First-principles data

[DFT (PBEsol)] UPS (P4/nmm), (100) surface, 5.6 Å film: vacuum work function = 3.61 eV
[hybrid DFT (HSE06)] SnGe15 (Amm2), neutral Ge vacancy (site 7 of 11), 32-atom cell: calculated electronic gap between occupied and empty levels = 0.000 eV
[DFT-LDA] monoclinic ZnMoO4 (zinc molybdenum oxide) (P2/c), copper at the zinc position, sublattice concentration 1/4: total magnetization of the cell = 1 μB, maximum atom-resolved spin moment = 0.609 μB
[DFT-LDA] tetragonal Pt5AgSi (platinum silver silicide) (P4/mmm): density of electronic states g(E) within roughly 0.4 eV on either side of the Fermi level = 0.736 states/eV per atom
[hybrid DFT (HSE06)] tetragonal Pt-Ga compound Pt3Ga (I4/mcm), (101) facet, slab thickness = 4.5 Å: calculated VBM–CBM gap = 0.00 eV
[MACE-MPA-0 (machine-learned potential)] triclinic SrCl4 (strontium chloride) (P-1), (100) facet, slab thickness = 10.2 Å: surface energy γ = 0.08 J m⁻²
[r2SCAN+SOC] SnPt3S8 (tin platinum sulfide), neutral antisite platinum on the sulfur sublattice (site 1 of 4) in a sheet, vs. pure elements, 36 atoms/cell (remark: doubtful: it includes the strain energy of another functional's geometry): ΔE_f = 2.26 eV
[r2SCAN+D3(BJ)-ATM+SOC] tetragonal Ag-Zn-Sn compound Ag2Zn2Sn (P4/mbm), gold at the zinc position, sublattice concentration 1/12 (remark: doubtful: it includes the strain energy of another functional's geometry): ΔE_sub = -0.61 eV